DFT results

With HSE06-D3(BJ)//r²SCAN+rVV10 with a ωB97M-V cluster correction, we obtain for the etch step (*O)SiF3 + HF(g) + iPrOH(g) → *OH + CH3(CH(CH3)(OH))(g) + SiF4(g) (HF breaking the last Si-O back bond, with iPrOH as the proton's relay; once the site has reacted with 2 HF) on amorphous SiO₂ surface with a coverage of 4.1 OH/nm² (at the Si atom initially coordinated to three F at 1.56, 1.57 and 1.57 Å and one O at 1.60 Å, breaking the 1.60 Å bond, 1.45 nm² supercell) (remark: r2SCAN+rVV10 missed its lab check on barriers; one patch of a glass that a learned potential made; one site of one small amorphous model; the products lie above the transition state; the saddle covers only part of the step; the surface is metastable, as it has a lower form) an activation barrier (from the adsorbed state) of 0.32 eV, a transition-state energy (relative to the separated reactants) of -0.95 eV and an overall barrier (largest rise from any state to a later one, desorption included) of 1.11 eV.
Calculations on the etch step (*Si)(*SiH)2SiBr + Br(g) → (*SiH)2SiBr2 + *Si• (Br• breaking the Si-Si back bond) on Si(110):H with one H per top Si (surface unit cell of 1.25 nm²) with HSE06-D3(BJ)//r²SCAN+rVV10 with a ωB97M-V cluster correction (remark: r2SCAN+rVV10 missed its lab check on barriers; a barrierless path may exist; a lower path may exist; semilocal DFT tends to lower or remove radicals' barriers; the etchant has already bound at the start; the saddle may be that of another motion) yield an activation barrier (from an intermediate) of 0.44 eV.
With HSE06-D3(BJ)//r²SCAN+rVV10, we obtain for the etch step (*Ge)(*GeH)2Ge(OCH3) + HCl(g) → (*Ge)(*GeH)GeCl(OCH3) + *GeH2 (HCl breaking the Ge-Ge chain bond) on H/Ge(110) at a coverage of one H on every top-layer Ge atom (1.36 nm² supercell) (remark: r2SCAN+rVV10 missed its lab check on barriers) an activation barrier (from the adsorbed state) of 1.97 eV, a transition-state energy (relative to the separated reactants) of 1.61 eV and a reverse barrier of 1.08 eV.
With HSE06-D3(BJ)//r²SCAN+rVV10, we obtain for the etch step (*N)2(*NH)SiCl + HF(g) → (*N)2(*NH)SiF + HCl(g) (HF replacing Cl) on β-Si₃N₄(0001) with a mixed termination of 6.0 NH₂ nm⁻² and 6.0 NH nm⁻² (1.50 nm² supercell) (remark: r2SCAN+rVV10 missed its lab check on barriers) an activation barrier (from the adsorbed state) of 1.85 eV.
Calculations on the reaction H* + H* → H2(g) (recombinative desorption) at neighbouring atoms of two dimers in one row (Si-H and Si-H) on H-covered Ge(001)-2×1 whose top layer is Si (surface cell area 2.56 nm²) with r²SCAN+rVV10 (remark: this method missed its lab check on barriers) yield an activation barrier of 2.35 eV, a reverse barrier (from the adsorbed products) of 0.11 eV and an overall barrier (largest rise from any state to a later one, desorption included) of 2.35 eV.